Calculated properties

pyrochlore Gd2Ge2O7; r²SCAN; mean Gd spin magnetic moment including the spin polarization it induces 7 μB
Ti6NbIn (Pm-3, no. 200); r²SCAN; mean Ti spin magnetic moment including the spin polarization it induces 0.73 μB
V2CrFe (P4/mmm, no. 123); r²SCAN; mean V spin magnetic moment including the spin polarization it induces 1.63 μB; mean Cr spin magnetic moment including the spin polarization it induces 1.81 μB; mean Fe spin magnetic moment including the spin polarization it induces 1.97 μB
RbVF4 (Cmmm, no. 65); r2SCAN+U; mean V spin magnetic moment including the spin polarization it induces 2 μB